Formula & Symmetry & System & Functional & Remark & Result \\
\hline
monoclinic Mo₃TiS₅Se₃ & No. 8 & - & HSE12s & - & N(E) within ~0.4 eV of EF 0.195 states/eV per atom \\
trigonal ordered Zr₀.₇₅Ti₀.₂₅Sb₀.₅As₀.₅ & No. 156 & Hf incorporated on the Zr sublattice (site 2 of 3), on 1 of 12 sublattice sites & GGA-PBEsol & - & N(E) within ~0.4 eV of EF 0.358 states/eV per atom \\
orthorhombic Ti₄CN₃ & No. 65 & F incorporated on the N sublattice (site 1 of 2), dopant: F, 16.7% & HSE06 & - & N(E) within ~0.4 eV of EF 0.240 states/eV per atom \\
Ti2NiB2 & P4/mbm & Co substituting for Ni, 1 in 8 & AM05 & - & N(E) within ~0.4 eV of EF 0.613 states/eV per atom \\
Y2ZnAuAl4 & Pm & - & GGA-PBEsol & - & N(E) within ~0.4 eV of EF 0.440 states/eV per atom \\
hexagonal-diamond Ge & P63/mmc & - & TM & - & N(E) within ~0.4 eV of EF 0.060 states/eV per atom \\
trigonal PtSnS₃Te & No. 156 & P incorporated on the S sublattice (site 2 of 3), on 1 of 12 sublattice sites & rev-vdW-DF2 & - & N(E) within ~0.4 eV of EF 0.389 states/eV per atom \\
NbIr2Rh & P4/mmm & - & mBEEF & - & N(E) within ~0.4 eV of EF 0.429 states/eV per atom \\
tetragonal Sn₅In₂Ir₅ & No. 107 & - & HISS & doubtful: the average over energy may be far from the value at the Fermi level itself, and can even change the other way & N(E) within ~0.4 eV of EF 0.313 states/eV per atom \\
monoclinic Au₄Yb & No. 12 & Li incorporated on the Au sublattice, on 1 of 24 sublattice sites & HSE06 & - & N(E) within ~0.4 eV of EF 0.360 states/eV per atom \\
monoclinic WMo₂La₃N₆ & No. 12 & - & GGA-PBEsol & doubtful: it relaxed to a cell whose proportions differ from the given one's by over 8% & N(E) within ~0.4 eV of EF 0.336 states/eV per atom; Hill-averaged shear modulus GH 124.3 GPa; aggregate Young's modulus Y (VRH) 308.3 GPa; highest phonon frequency at q = 0 for the cell used in the calculation 759.1 cm⁻¹; formation energy referenced to the P4/mmm phases of LaMoN₂ and LaWN₂ -3.089 meV per atom; Poisson's ratio (Hill) 0.240 \\
tetragonal Au₂Nb₃ & No. 139 & - & vdW-DF-cx & - & N(E) within ~0.4 eV of EF 0.667 states/eV per atom \\
cubic YB₆ & No. 221 & - & WC & - & N(E) within ~0.4 eV of EF 0.123 states/eV per atom \\
A15 W₃Si & No. 223 & neutral Si monovacancy, supercell size: 32 atoms & r²SCAN & - & N(E) within ~0.4 eV of EF 0.399 states/eV per atom \\
monoclinic Ni₂Pd₂Pt₅FeCoMn & No. 6 & - & HSE06 & - & N(E) within ~0.4 eV of EF 0.374 states/eV per atom; near-EF spin polarization -17.59 %; maximum spin magnetic moment on a single atom 4.062 μB \\
tetragonal Y₄AsSe₃ & No. 139 & Zr incorporated on the Y sublattice (next to 2 As and 4 Se), on 1 of 16 sublattice sites & HSE06 & - & N(E) within ~0.4 eV of EF 0.361 states/eV per atom \\
L12 TiPt3 & Pm-3m & Sc substituting for Ti, 1 in 8 & r²SCAN & doubtful & N(E) within ~0.4 eV of EF 0.479 states/eV per atom \\
AlNb₄C₃ MAX phase & - & Li incorporated on the Al sublattice, dopant: Li, 25% & BEEF-vdW & - & N(E) within ~0.4 eV of EF 0.341 states/eV per atom \\
IrO2 & P42/mnm & Ga substituting for Ir, 1 in 8 & r²SCAN & - & N(E) within ~0.4 eV of EF 0.452 states/eV per atom \\
tetragonal SnPt₆Zr & No. 123 & W incorporated on the Zr sublattice, on 1 of 4 sublattice sites & GGA-PBEsol & - & N(E) within ~0.4 eV of EF 0.456 states/eV per atom \\
tetragonal Au₂RhSc & No. 119 & - & rev-vdW-DF2 & - & N(E) within ~0.4 eV of EF 0.499 states/eV per atom \\
Zr3Ta2C5 & C2/m & Hf substituting for Ta, 1 in 6 & HSE06 & - & N(E) within ~0.4 eV of EF 0.191 states/eV per atom \\
orthorhombic NiPdPtCr & No. 22 & neutral Pd on the Cr site, supercell size: 32 atoms & r²SCAN & doubtful & N(E) within ~0.4 eV of EF 0.961 states/eV per atom; near-EF spin polarization 5.58 %; net spin magnetisation per cell 3.724 μB; maximum spin magnetic moment on a single atom 3.154 μB \\
tetragonal ordered Mg₀.₇₅Zn₀.₂₅Pt & No. 139 & neutral Pt on the Mg site (next to 4 Mg and 8 Pt), supercell size: 32 atoms & HSE06 & - & N(E) within ~0.4 eV of EF 0.217 states/eV per atom \\